DFT results

A vacancy–H defect pair (V_Hf–H_i) in baddeleyite-type hafnia (charge -3, C1 symmetry, local vibrational mode: the highest of 2, mainly a stretch of O-H) was studied in RPBE at r2SCAN's lattice (remark: rough, as the stretch pulls hard on its neighbours), where its harmonic wavenumber ν̃ equals 3084 cm-1.
Within ωB97M-V/C-PCM//B3LYP-D4, rupture of the Si–O bond of Si(OSiH3)F2-OSiH3 (a molecular model of SiO2) by H2PO4⁻-assisted water attack in aqueous medium (3 additional explicit water molecules, 1 M etchant, associative mechanism) (remark: this method missed its lab check) is found to have an effective activation Gibbs energy at 25 °C (maximum rise above the lowest preceding minimum, reactants included) of 38.0 kJ/mol and a log10(k_Eyring/s⁻¹) per bond at 25 °C with 1 mol/L etchant of 6.1.
rock-salt indium monotelluride (geometry optimized at the r²SCAN level) was studied in LAK + Boltzmann transport with a constant mean free path (remark: not checked against measurements; without dispersion, so weakly bound layers or chains may lie too far apart), where its three-axis average of the transverse orbital MR at a field-mean free path product of 100 T nm equals 0.083 %, its three-axis average of the transverse orbital MR at a field-mean free path product of 1000 T nm equals 3.8 %, its ordinary (orbital) longitudinal magnetoresistance averaged over three axes at a field–mean-free-path product of 100 T nm equals 0.023 % and its ordinary (orbital) longitudinal magnetoresistance averaged over three axes at a field–mean-free-path product of 1000 T nm equals 1.5 %.
Within detailed balance with unit sticking on optB88-vdW//rev-vdW-DF2, SiI4* on the Ni-terminated δ-Ni2Si(100) surface (axes b < a < c) (remark: the same calculation in rev-vdW-DF2 missed its lab check on binding energies; some starts fell apart, so it may be short-lived) is found to have a log10 of the desorption rate constant in s⁻¹ at 200 °C of -3.9, a log10 of the desorption rate constant in s⁻¹ at 300 °C of -0.3 and a log10 of the desorption rate constant in s⁻¹ at 400 °C of 2.2.
Within GGA-PBEsol, Ti substituting for W at the (112)[1-10] symmetric tilt grain boundary in C11b WSi2 (one solute atom per 0.82 nm²) (remark: not checked against measurements) is found to have a change in ideal work of separation per segregant atom, Rice-Wang thermodynamic model, segregant at its most favourable site on either fracture surface (negative if embrittling) of 0.18 eV.
nickel monoaluminide (#221) (uniaxial tension along [111] superimposed on a constant hydrostatic pressure of 4 GPa, other stress components relaxed, stress and strain relative to the hydrostatic state) was studied in r²SCAN (remark: past the first instability in r2SCAN), where its ε_trans (⊥ load, ⊥ [1-10]) at ε_axial = +30% equals -5.9 % and its ε_trans (⊥ load, ⊥ [1-10]) at ε_axial = +32.5% equals -6.4 %.
A C-on-O substitution (C_O) in α-aluminum oxide (#167) (ground-state structure at each charge state q) was studied in DD-r2SCAN (remark: the supercell may bias an open shell's anisotropy; not checked against measurements), where its strain derivative of the formation energy in charge state 0 under tensile biaxial strain in the (001) plane equals -93 meV/%, its strain derivative of the defect formation energy for uniaxial stress along [100] (tensile strain positive), charge state 0, minimum over defect orientations equals -46 meV/% and its strain derivative of the defect formation energy for uniaxial stress along [100] (tensile strain positive), charge state 0, maximum over defect orientations equals -7 meV/%.
Within PBE0-D3(BJ)//ωB97X-D3(BJ), gaseous Mo(CO)2(PF3) (name: dicarbonyl(trifluorophosphine)molybdenum) (remark: not checked against measurements) is found to have a VIE of 8.41 eV, an adiabatic ionization energy (AIE) of 8.06 eV, an EA_v of 1.33 eV, an electron affinity (adiabatic) of 1.43 eV and a vertical detachment energy (VDE) of the anion of 1.51 eV.
O-vacancy defect near the interface between SiO2 and GaN(1-100) (d = 2.2 Å from interface 2 into a-SiO2, local coordination 2 × Si) was studied in HSE (remark: one site in one model; a metastable level; this method missed its lab check), where its thermodynamic charge-state transition energy (+2/+1) from the valence band top of GaN equals 0.95 eV, its E_CBM(GaN) − ε(+2/+1) equals 2.26 eV, its defect level (+2/+1) above EV of a-SiO2 equals 2.15 eV, its energy from the +2/+1 transition level up to the amorphous SiO2 CBM equals 5.32 eV, its thermodynamic charge-state transition energy (+1/0) from the valence band top of GaN equals 0.94 eV and its E_CBM(GaN) − ε(+1/0) equals 2.27 eV.
the CO⁺ + Mo(CO)(PF3) + 2e⁻ fragmentation channel of gas-phase Mo(CO)2(PF3) under electron impact was studied in ωB97M-V//ωB97X-D3(BJ) (remark: not checked against measurements; a ground state's spin is unsure), where its thermochemical reaction threshold ΔE(0 K) equals 16.67 eV.
A Ga atom (bonded to 4 O at 1.77 to 1.89 Å) in low-density amorphous structure of InGaZnO4 at 4.75 grams per cubic centimetre (defect-free, melt-quenched sample 3) was studied in r2SCAN with semicore states (remark: such values missed their lab check; a learned potential made the glass), where its nuclear quadrupole coupling constant C_Q of ⁷¹Ga equals -24.1 MHz.
Within HSE06 on r2SCAN+rVV10 geometries, yttrium-doped HfO2 in the polar Pca2_1 phase, Y on 6.25% of cation sites with compensating V_O on 1.56% of O sites ((001) growth plane, +2% biaxial strain, disorder represented by a single quasi-random Hf30Y2O63 supercell) (remark: not checked against measurements) is found to have a calculated band gap Eg (counting any defect levels) of 5.0 eV.
Substitutional Sn (Sn_W) in tungsten (#229) was studied in PBEsol + defect scattering theory (remark: spin-orbit coupling would change it), where its residual resistivity per atomic percent in the dilute limit equals 7.96 μΩ cm per at.%.
Within r²SCAN, the 14 O atoms (those within 4 Å of the defect) at an O vacancy holding one H (charge -1; as H on metal; the missing O was bonded to 3 In and 1 Ga; nearest metals In at 2.0 Å, Ga at 2.1 Å, In at 2.2 Å, In at 2.4 Å and Ga at 3.2 Å) in amorphous InGaO_x (In/Ga = 1/1) (remark: not checked against measurements; a learned potential made the glass; it may ionize in a larger cell; metals trap two of the electrons, and in HSE06 such forms are almost never as stable as charge +1; without the cell's charged background, about 0.2 eV higher per unit of positive charge) is found to have a mean initial-state chemical shift in O 1s binding energy with respect to the same sites in the defect-free host of -0.10 eV.
Within transition-state theory on HSE06-D3(BJ)//r2SCAN+rVV10, the reaction GeH4(g) → GeH3* + H* (dissociative adsorption; GeH3 goes to the N atom and H to the Ga atom) at two bonded surface atoms (bare Ga and bare N) on GaN(10-10) surface without adsorbates (1.32 nm² slab cell) (remark: r2SCAN+rVV10 missed its lab check on barriers) is found to have a common logarithm of the barrier-crossing frequency per free site, in s⁻¹, from the gas at 1 Torr and 700 °C of 3.3, a common logarithm of the barrier-crossing frequency per free site, in s⁻¹, from the gas at 1 Torr and 900 °C of 3.2, a common logarithm of the barrier-crossing frequency per free site, in s⁻¹, from the gas at 1 Torr and 1100 °C of 3.2, a log10[k(700 °C)/s⁻¹], starting from the adsorbed state of 9.9, a log10[k(900 °C)/s⁻¹], starting from the adsorbed state of 10.2 and a log10[k(1100 °C)/s⁻¹], starting from the adsorbed state of 10.4.
the surface reaction MoOBr3(ads) → MoBr3(ads) + O(ads) on the Mo/N-terminated (001) plane of β-Mo2N was studied in rev-vdW-DF2 (remark: a much lower path may exist; a reactant or product has no intact minimum), where its TS Mo···O distance (bond cleavage) equals 2.80 Å, its ν_imag of the transition state (magnitude, slab frozen) equals 115 cm-1, its q_Bader(ads) at the TS equals -1.66 e and its ΔE_ZPE‡ for the forward reaction equals -0.04 eV.
Within RPBE, Ti at the Σ17 (410)[001] symmetric tilt grain boundary in fcc Cu (one solute atom per 0.79 nm²) (remark: only its sign in r2SCAN was checked against measurements) is found to have a change in ideal work of separation per segregant atom, Rice-Wang thermodynamic model, segregant at its most favourable site on either fracture surface (negative if embrittling) of 0.35 eV.
Within ωB97M-V/SMD//B3LYP-D4, the second transition state in the aqueous cleavage of the Si-O bond of Si(OSiH3)2(CH3)-OSiH3 (a cluster model of a low-k organosilicate) by H2PO4⁻ (3 further explicit waters, etchant at 1 mol/L, associative path; at this point: Si-O breaks and H transfer) is found to have a Wiberg index of the scissile Si–O bond to the leaving group of 0.28, an IAO-derived charge of the silicon center of 1.77 e and a net atomic charge of the leaving O from IAO population analysis of -0.98 e.
the aqueous cleavage of the Si-O bond of SiF-O at a corner of the cube Si8O12, whose other corners bear H (a cluster model of SiO2) by water (associative route in pure H₂O, 3 explicit waters in addition to the reactants) was studied in PBE0-D3(BJ)/SMD//B3LYP-D4 (remark: this method missed its lab check), where its effective activation Gibbs energy at 25 °C (maximum rise above the lowest preceding minimum, reactants included) equals 64.3 kJ/mol and its lg(k/s⁻¹) per bond from Eyring theory in pure H2O at 25 °C equals 1.5.
In-Nb co-doped m-HfO2 (P21/c), 6.25 cat% In and 6.25 cat% Nb (cell and ions relaxed to zero stress, single Hf28In2Nb2O64 SQS cell) was studied in GGA-PBEsol (remark: not checked against measurements), where its mean electronic dielectric constant equals 5.08.
An Y-on-Mg substitution (Y_Mg) in rock-salt magnesium oxide (in the q = +1 charge state) was studied in r²SCAN (remark: such values missed their lab check, which had only other elements; the frozen core may make Mg's shifts 10 to 20% too large), where its initial-state chemical shift of the Mg 2p binding energy with respect to the defect-free host, averaged over 9 atoms located 3.1 Å from the center of the defect equals 0.52 eV.
Within B3LYP-D4/C-PCM, aqueous Si(OH)3-N(CH3)2 (before any attack on the bond shown by the dash) is found to have an interatomic distance r(Si-N) for the bond to the departing group of 1.695 Å.
the homogeneous gas reaction in which Ir(CH2CHCH2)(CO)2 oxidatively adds SiH2Cl2 to afford IrH(CH2CHCH2)(SiHCl2)(CO)2 was studied in transition-state theory with Eckart tunneling on PBE0-D3(BJ)//ωB97X-D3(BJ) (remark: the same calculation in ωB97M-V missed its lab check on rates; overstated, as the saddle lies below the reactants; may be far slower at low pressure), where its log10 of the bimolecular rate constant in cm³/(molecule·s) at 100 °C (high-pressure limit) equals -14.4, its log10 of the bimolecular rate constant in cm³/(molecule·s) at 200 °C (high-pressure limit) equals -14.6, its log10 of the bimolecular rate constant in cm³/(molecule·s) at 300 °C (high-pressure limit) equals -14.7 and its log10 of the bimolecular rate constant in cm³/(molecule·s) at 400 °C (high-pressure limit) equals -14.7.
Within r2SCAN-D4/SMD//B3LYP-D4, the aqueous reaction HF + H14Si9 (SMILES [SiH2]1[SiH]2[SiH2][SiH]3[SiH2][SiH]1[SiH2][SiH]3[SiH2]2) → H13FSi9 (SMILES F[Si]12[SiH2][SiH]3[SiH2][SiH]([SiH2][SiH]1[SiH2]3)[SiH2]2) + H2 (1 M undissociated species in pure water, implicit solvent only) (remark: checked against only a few measurements; the continuum hydrates HF too weakly) is found to have a Gibbs free energy of reaction at 25 °C of -73.8 kJ/mol.